Computed values

Compound & Symmetry & Case & Theory & Remark & Result & experiment \\
\hline
La$_4$Al$_4$SeS & C2/m, No. 12 & - & r²SCAN & without LO-TO splitting & highest zone-center phonon frequency 408 cm-1 & - \\
KRhF6 & R-3 & at 5 GPa & PBEsol & - & lowest optical phonon at the zone centre (negative if imaginary) 117.9 cm⁻¹ & - \\
NaS2F2 & C2/m & - & WC & - & volume 16.0 Å³/atom & - \\
Ti$_2$MoIr & Fm$\bar{3}$m, No. 225 & - & BEEF-vdW & - & density of states within about 0.2 eV of the Fermi level 0.857 states/eV per atom; mean Fermi velocity 3.806 10⁵ m/s & - \\
ramsdellite TiO2 & Pnma & - & mBJ & - & calculated smallest direct gap 3.626 eV & TiO2 (anatase, I41/amd): smallest direct gap 3.5 eV \\
CuInSSe & I2$_1$2$_1$2$_1$, No. 24 & -0.75% [001] uniaxial strain & B3PW91 & - & volume 23.2 Å³/atom & - \\
Sc$_4$Sb$_3$Se & Pmm2, No. 25 & - & r²SCAN & - & volume 24.8 Å³/atom & - \\
Si$_2$SeO$_3$ & C2, No. 5 & - & PBEsol & - & volume 17.6 Å³/atom & - \\
ZnWO$_4$ & C2/c, No. 15 & - & B1WC & - & calculated smallest direct gap 4.643 eV & - \\
TiPtSi & F-43m & - & TM & - & calculated smallest direct gap 1.900 eV & - \\
Sc$_3$SiC & Pm$\bar{3}$m, No. 221 & - & MACE-MPA-0 (machine-learned potential) & - & shear modulus (Hill average) 81.21 GPa; Young's modulus (Hill average) 194.6 GPa; highest zone-centre vibration of the computed cell 492.0 cm⁻¹; Poisson's ratio (Hill average) 0.198; longitudinal speed of sound in a polycrystal 7.995 km/s; transverse speed of sound in a polycrystal 4.906 km/s & - \\
TaVIr$_2$O$_8$ & Immm, No. 71 & under biaxial strain of +1% in the (001) plane, other dimensions fixed & optB88-vdW & - & net magnetic moment 0.08 μB/atom & - \\